Cs2NaVBr6 (space group #225) / r2SCAN+rVV10 / energy of formation -1.70 eV per atom
Sr2FeWO6 (space group #79) / r2SCAN+U / energy of formation -2.63 eV per atom
GdCo3B2 (space group P6/mmm) / r2SCAN / energy of formation -0.37 eV per atom
PdRuF6 (space group #148) / r2SCAN+rVV10 / energy of formation -1.80 eV per atom